First-principles data

low-density amorphous InGaZnO₄ (5.24 g/cm³), In atom (bonded to 5 O; 3.81 Å from the defect) at interstitial H (charge -1; as H on metal; nearest metals Ga at 1.6 Å, In at 2.0 Å, Ga at 2.9 Å, Ga at 3.1 Å and Ga at 3.1 Å); LAK on r2SCAN geometries (remark: such values missed their lab check, which had only other elements; a learned potential made the glass; usually not the lowest form at this charge; the sign means little, as η is near 1); quadrupole coupling C_Q of ¹¹⁵In 193 MHz